Computed values

compound; symmetry; system; method; remark; result
monoclinic ZrO2; P21/c; Be on Zr's site, charge 0, atom: O with 1 O at 1.48 Å and 1 Zr at 2.15 Å, 1.9 Å from the defect; PBEsol ΔSCF on r2SCAN geometries; "such values missed their lab check; metastable, as the same atoms form a lower defect"; "O 1s BE shift referenced to the same crystallographic site in the pristine host 1.52 eV; O 1s binding energy minus its site-averaged value in the defect-free lattice 1.30 eV"
monoclinic HfO2(010) film contacted on both sides by Pt(111); -; "O atom (bonded to 4 Hf at 2.08 to 2.30 Å; 3.8 Å from the defect's centre; 4.1 Å into the monoclinic HfO2(010) from the electrode's outer plane) at interstitial N (1.2 Å outside the electrode's outer plane) in a stack"; LAK ΔSCF on r2SCAN geometries; "atoms' shifts narrowly missed their lab check; one small model of the interface"; O 1s BE shift vs. the same atom without the defect 0.04 eV